| compound | space group | case | theory | remark | result |
|---|---|---|---|---|---|
| β-silicon nitride | - | Cr on the Si site | DD-RSH-CAM | this method missed its lab check on levels | ZPL (e⁻ capture at q = 0) 4.30 eV; Franck–Condon relaxation energy on electron trapping by the 0 charge state 1.03 eV; average phonon energy ⟨ħω⟩ for electron trapping at a defect of charge 0 112 meV; lower limit of the Huang-Rhys parameter for electron capture at q = 0 9.1; classical barrier for nonradiative electron capture in the 0 charge state 2.62 eV; PL peak position for radiative electron capture by the 0 charge state 3.28 eV |
| complex formation equilibrium [In(H$_2$O)$_6$]³⁺ + C$_6$H$_{15}$NO$_3$ ⇄ [In(C$_6$H$_{15}$NO$_3$)(H$_2$O)$_3$]³⁺ + 3 H$_2$O in aqueous medium | - | ligand, in any protonation state: triethanolamine | r²SCAN-D4/SMD//B3LYP-D4 with 12 explicit outer waters | the same calculation in ωB97M-V/SMD missed its lab check; the method's mean absolute error on like measurements is 1.9 log units | log₁₀ K$_{bind}$ (25 °C) 6.3 |
| elementary step CH$_3$C(CH)(CH$_3$)NH$_2$* + * → CH$_3$C(C)(CH$_3$)NH$_2$* + H* on Mo(110) | - | - | r²SCAN+rVV10//rev-vdW-DF2 | the same calculation in rev-vdW-DF2 missed its lab check | reaction barrier measured from the adsorbed reactant 0.38 eV |
| gaseous SnCl3(OAc)⁻ | - | doublet, anion of: (acetato)trichlorotin | ωB97X-D3(BJ) | - | distance from the Sn centre to the nearest ligand Cl atom 2.399 Å; longest Sn–Cl distance from the central atom to a ligand 2.481 Å; distance from the Sn centre to the nearest ligand O atom 2.091 Å; longest Sn–O distance from the central atom to a ligand 2.668 Å; θ$_{min}$(Cl–Sn–Cl) 98 deg; largest ∠Cl–Sn–Cl 161 deg |
| gas-phase dissociative ionization e⁻ + SnMeI3 → SnMeI2⁺ + I + 2 e⁻ | - | - | r²SCAN-D4//ωB97X-D3(BJ) | not checked against measurements | 0 K thermochemical limit for the reaction 9.78 eV |
| Ca-substituted polar orthorhombic ZrO$_2$ with Ca on 3.12% of cation sites and 1.56% of the O sites vacant to compensate it | - | in-plane cell vectors of the polar phase's (111) plane scaled by -1% biaxial strain, own orientation of lowest energy, one special quasi-random Zr$_{31}$CaO$_{63}$ cell | HSE06 on r²SCAN+rVV10 geometries | not checked against measurements | highest occupied electronic level measured from that of the polar Pca2_1 film, with energies lined up at the anions 0.00 eV; ΔE$_{CBM}$ vs polar Pca21 film (anion alignment) 0.00 eV |
| O vacancy near the amorphous Al$_2$O$_3$/amorphous InGaZnO$_4$ interface | - | 5.1 Å into the amorphous Al2O3 from interface 1, total charge +1, reaction: H in the O vacancy → the vacancy + H on a nearby anion | HISS | one path at one site in one model; not checked against measurements | forward energy barrier 2.58 eV; back-reaction barrier, E$_b$,rev 0.72 eV; ΔE = E$_{final}$ − E$_{initial}$ 1.87 eV |
| calcium fluoride | No. 225 | C1 (fluorite) structure, fully relaxed tensile deformation in the [100] direction | r²SCAN | - | energy relative to the unstrained structure at 1% tensile strain 0.6 meV/atom; energy relative to the unstrained structure at 2.5% tensile strain 3.8 meV/atom; energy relative to the unstrained structure at 5% tensile strain 15.0 meV/atom; energy relative to the unstrained structure at 7.5% tensile strain 33.0 meV/atom; energy relative to the unstrained structure at 10% tensile strain 57.6 meV/atom |